Simulation summary

Q: What does PBEsol+SOC give for a neutral Ge vacancy defect (Vac_Ge) (site 2 of 2) in ScGe2TaO8 (space group I-4) (24-atom cell)?
A: The net spin magnetic moment per cell is 3.999 μB, the maximum local spin moment is 0.629 μB and the magnitude of the largest atomic orbital magnetic moment is 0.006 μB.

Task: estimate the AK13 result for Ge on the Bi site (Ge_Bi) (site 2 of 2) in Y3BiO6 (space group R-3) (1 in 4).
Answer: net spin magnetic moment per cell 1 μB and maximum local spin moment 0.396 μB

Q: What does r2SCAN+D3(BJ) give for Bi on the Ge site (Bi_Ge) in orthorhombic copper metagermanate (25% Bi) (remark: not the ground state)?
A: The net spin magnetic moment per cell is 3.042 μB and the maximum local spin moment is 0.664 μB.

Task: estimate the r2SCAN+D3(BJ)-ATM result for P on the S site (P_S) (site 1 of 3) in Y3CuSnS7 (space group P63) (1 in 14) (remark: doubtful: the moment doesn't fit the electron count, so bands are partly filled on this k-mesh).
Answer: net spin magnetic moment per cell 0.794 μB and maximum local spin moment 0.207 μB

Task: estimate the r2SCAN+rVV10 result for Pb substituting for Ga in InGaSSe (space group C2/m) (1 in 6).
Answer: net spin magnetic moment per cell 1 μB and maximum local spin moment 0.189 μB

Q: What does HSE06 hybrid DFT give for a neutral Ir vacancy defect (Vac_Ir) (next to 2 Fe, 8 Ir and 2 Pt) in FeIr6Pt (space group P4/mmm) (32-atom cell) (remark: doubtful)?
A: The net spin magnetic moment per cell is 14.06 μB.

Task: estimate the r2SCAN+rVV10 result for Zn on the Au site (Zn_Au) (site 2 of 2) in ScAuO3 (space group Cmmm) (1 in 6).
Answer: net spin magnetic moment per cell 1 μB and maximum local spin moment 0.188 μB

Q: What does r2SCAN meta-GGA give for vanadium on the Be site (next to 4 Te) in Be2Hg2STe3 (space group Pmm2) (1 in 8)?
A: The net spin magnetic moment per cell is 2.998 μB and the maximum local spin moment is 2.588 μB.

Task: estimate the DFT (PBEsol) result for Pt on the Ru site (Pt_Ru) (7-fold site) in Ru3Co4Ge2Si2 (space group P3m1) (1 in 9) (remark: doubtful).
Answer: net spin magnetic moment per cell 3.901 μB

Task: estimate the r2SCAN+rVV10 result for O substituting for F (3-fold site) in NiF4 (space group P-1) (1 in 28).
Answer: net spin magnetic moment per cell 15 μB and maximum local spin moment 1.822 μB

Task: estimate the AK13 result for Ru substituting for In in InNbO4 (space group P2/c) (1 in 4).
Answer: net spin magnetic moment per cell 1 μB and maximum local spin moment 0.878 μB

Q: What does DFT (PBEsol) give for a neutral Br vacancy defect (Vac_Br) in a sheet of bismuth selenide bromide (36-atom cell)?
A: The net spin magnetic moment per cell is 0.993 μB.

Q: What does HISS give for Ge on the Ga site (Ge_Ga) in In5GaTeSe5 (space group P3m1) (1 in 4) (remark: doubtful)?
A: The net spin magnetic moment per cell is 0.500 μB and the maximum local spin moment is 0.092 μB.

Q: What does DFT (PBEsol) give for a neutral Br vacancy defect (Vac_Br) in RbBrCl2 (space group P63/mmc) (32-atom cell)?
A: The net spin magnetic moment per cell is 0.952 μB and the maximum local spin moment is 0.159 μB.

Q: What does DFT-LDA give for a neutral W vacancy defect (Vac_W) (site 3 of 4) in ordered WS0.5Se1.5 (space group Pmm2) (24-atom cell)?
A: The net spin magnetic moment per cell is 0.003 μB and the maximum local spin moment is 0.000 μB.

Task: estimate the r2SCAN meta-GGA result for Ru on the Nb site (Ru_Nb) (site 1 of 2) in beta-bismuth orthoniobate (1 in 4).
Answer: net spin magnetic moment per cell 3 μB and maximum local spin moment 1.598 μB

Task: estimate the PBEsol+SOC result for N substituting for S (site 2 of 3) in KCeSiS4 (space group P21/m) (6.25% N) (remark: doubtful: the moment doesn't fit the electron count, so bands are partly filled on this k-mesh).
Answer: net spin magnetic moment per cell 2.743 μB, maximum local spin moment 0.787 μB and magnitude of the largest atomic orbital magnetic moment 0.707 μB

Task: estimate the r2SCAN meta-GGA result for Zr on the Ta site (Zr_Ta) in NaBa3TaO6 (space group R-3c) (1 in 4).
Answer: net spin magnetic moment per cell 1 μB and maximum local spin moment 0.087 μB

Q: What does r2SCAN meta-GGA give for Fe substituting for Ge in post-perovskite MgGeO3 (space group Cmcm) (16.7% Fe)?
A: The net spin magnetic moment per cell is 4 μB and the maximum local spin moment is 3.276 μB.

Q: What does r2SCAN meta-GGA give for a neutral O interstitial in CsMnCl3 (space group Pm-3m) (30-atom cell)?
A: The net spin magnetic moment per cell is 0.000 μB and the maximum local spin moment is 4.521 μB.

Q: What does AM05 give for Sn on the P site (Sn_P) in SrPS3 (space group P21/c) (12.5% Sn)?
A: The net spin magnetic moment per cell is 1 μB and the maximum local spin moment is 0.190 μB.

Task: estimate the rev-vdW-DF2 result for Br on the C site (Br_C) in Sc4C3 (space group I-43d) (1 in 12) (remark: doubtful: a missing or small moment may come from starting with too little spin, or none).
Answer: net spin magnetic moment per cell 0.001 μB and maximum local spin moment 0.000 μB

Task: estimate the r2SCAN+rVV10 result for Zn on the Ge site (Zn_Ge) in germanium disulphide (space group I-42d) (1 in 10).
Answer: net spin magnetic moment per cell 2 μB and maximum local spin moment 0.231 μB

Task: estimate the optB88-vdW result for Si on the N site (Si_N) (site 7 of 8) in ordered Ga0.5Al0.5N (space group P3m1) (4.17% Si) (remark: doubtful: the moment doesn't fit the electron count, so bands are partly filled on this k-mesh).
Answer: net spin magnetic moment per cell 0.750 μB and maximum local spin moment 0.235 μB

Task: estimate the r2SCAN+rVV10 result for Ni on the W site (Ni_W) in 2H-tungsten(IV) selenide (1 in 18).
Answer: net spin magnetic moment per cell 4 μB and maximum local spin moment 1.274 μB

Q: What does r2SCAN+D3(BJ)-ATM give for Se on the I site (Se_I) (2-fold site) in Cs2CaI4 (space group I4/mmm) (1 in 20)?
A: The net spin magnetic moment per cell is 1 μB and the maximum local spin moment is 0.682 μB.

Task: estimate the mBEEF result for Er on the W site (Er_W) in β-tungsten silicide (1 in 9) (remark: doubtful).
Answer: net spin magnetic moment per cell 2.732 μB and maximum local spin moment 2.574 μB

Task: estimate the r2SCAN+D3(BJ)-ATM result for S on the N site (S_N) (next to 1 Ge and 2 Si) in GeSiN2O (space group Pmm2) (1 in 16).
Answer: net spin magnetic moment per cell 1 μB and maximum local spin moment 0.152 μB

Task: estimate the DFT (PBEsol) result for Na substituting for Sc in thortveitite (Sc2Si2O7) (space group C2/m) (1 in 6) (remark: doubtful: the cell isn't fully relaxed).
Answer: net spin magnetic moment per cell 2 μB and maximum local spin moment 0.244 μB

Q: What does HSE06+D3(BJ) give for Sn on the In site (Sn_In) (4-fold site) in ordered In1.5Al0.5Se3 (space group Cm) (1 in 12) (remark: doubtful)?
A: The net spin magnetic moment per cell is 0.000 μB and the maximum local spin moment is 0.000 μB.

Q: What does r2SCAN+rVV10 give for Bi substituting for Pb in Mg2PbMnO6 (space group R3) (1 in 4)?
A: The net spin magnetic moment per cell is 11 μB and the maximum local spin moment is 2.657 μB.

Q: What does DFT (PBEsol) give for Nb on the Mg site (Nb_Mg) in magnesium monoxide (3.7% Nb)?
A: The net spin magnetic moment per cell is 3 μB and the maximum local spin moment is 1.586 μB.